{"formula": "Ge2O6Ti", "sg": "Cmmm", "xc": "DFT-r2SCAN", "mass per unit volume [g/cm^3]": 5.50, "E_compound − E_competing phases [meV per atom]": 14, "E_coh [eV/atom]": 5.58}
{"formula": "As2Pd2Sr", "sg": "P4/mmm", "xc": "DFT-r2SCAN", "mass per unit volume [g/cm^3]": 7.40, "E_compound − E_competing phases [meV per atom]": 18, "E_coh [eV/atom]": 3.97, "total DOS at the Fermi energy [per eV per atom]": 0.26}
{"formula": "H2ILiSr", "sg": "Cmcm", "xc": "DFT-r2SCAN", "mass per unit volume [g/cm^3]": 3.52, "E_compound − E_competing phases [meV per atom]": 47, "E_coh [eV/atom]": 2.82}
{"formula": "H6Na2Pt", "sg": "Fm-3m", "xc": "DFT-r2SCAN", "mass per unit volume [g/cm^3]": 4.28, "E_compound − E_competing phases [meV per atom]": -87, "E_coh [eV/atom]": 2.86}
{"formula": "TbFe2B2", "sg": "I4/mmm", "xc": "DFT-PBEsol", "mass per unit volume [g/cm^3]": 8.16, "total DOS at the Fermi energy [per eV per atom]": 0.59}
{"formula": "NSSc2", "sg": "R-3m", "xc": "DFT-r2SCAN", "mass per unit volume [g/cm^3]": 3.94, "E_compound − E_competing phases [meV per atom]": 44, "E_coh [eV/atom]": 6.06, "total DOS at the Fermi energy [per eV per atom]": 0.36}
{"formula": "RuSn4Zn", "sg": "I4/mcm", "xc": "DFT-r2SCAN", "mass per unit volume [g/cm^3]": 8.48, "E_compound − E_competing phases [meV per atom]": 32, "E_coh [eV/atom]": 3.54, "total DOS at the Fermi energy [per eV per atom]": 0.24}
{"formula": "BN", "sg": "P-6m2", "xc": "DFT-r2SCAN", "mass per unit volume [g/cm^3]": 2.03, "E_compound − E_competing phases [meV per atom]": 8, "E_coh [eV/atom]": 6.86, "experiment": "BN (c-BN, F-43m): density = 3.487 g/cm³ (298 K); BN (phase not stated): cohesive energy = 308.48 kcal/mol (single crystal, atomization enthalpy at 298.15 K)"}
{"formula": "CsLaCdTe3", "sg": "Cmcm", "xc": "DFT-r2SCAN", "mass per unit volume [g/cm^3]": 5.18, "E_compound − E_competing phases [meV per atom]": -21, "E_coh [eV/atom]": 3.47, "experiment": "density = 5.404 g/cm³ (orthorhombic, calculated from X-ray cell)"}
{"formula": "CuGaSi2As4", "sg": "I-4", "xc": "DFT-r2SCAN", "mass per unit volume [g/cm^3]": 4.83, "E_coh [eV/atom]": 3.65}
{"formula": "Tc2V3", "sg": "P4/mmm", "xc": "DFT-r2SCAN", "mass per unit volume [g/cm^3]": 8.58, "E_compound − E_competing phases [meV per atom]": 29, "E_coh [eV/atom]": 5.70, "total DOS at the Fermi energy [per eV per atom]": 0.45}
{"formula": "CaGaGe", "sg": "P-6m2", "xc": "DFT-r2SCAN", "mass per unit volume [g/cm^3]": 4.55, "E_compound − E_competing phases [meV per atom]": 47, "E_coh [eV/atom]": 3.51, "total DOS at the Fermi energy [per eV per atom]": 0.30}
{"formula": "KTe3", "sg": "Cmcm", "xc": "DFT-PBE", "mass per unit volume [g/cm^3]": 4.51, "E_compound − E_competing phases [meV per atom]": 68, "E_coh [eV/atom]": 2.42, "total DOS at the Fermi energy [per eV per atom]": 0.46}
{"formula": "TiH2Se3", "sg": "P21", "xc": "r2SCAN+D4", "mass per unit volume [g/cm^3]": 3.54, "E_compound − E_competing phases [meV per atom]": 51, "total DOS at the Fermi energy [per eV per atom]": 0.07}
{"formula": "N2NaRe", "sg": "P63/mmc", "xc": "DFT-r2SCAN", "mass per unit volume [g/cm^3]": 9.44, "E_compound − E_competing phases [meV per atom]": -169, "E_coh [eV/atom]": 5.04}
{"formula": "SbC2H2I3", "sg": "R-3m", "xc": "r2SCAN+D4", "mass per unit volume [g/cm^3]": 4.05, "E_compound − E_competing phases [meV per atom]": 475, "total DOS at the Fermi energy [per eV per atom]": 0.00}